At the SevenNet-l3i5 (machine-learned potential) level, ZnK2Se2 (space group Immm, no. 71) shows a highest zone-centre vibration of the computed cell of 188.8 cm⁻¹.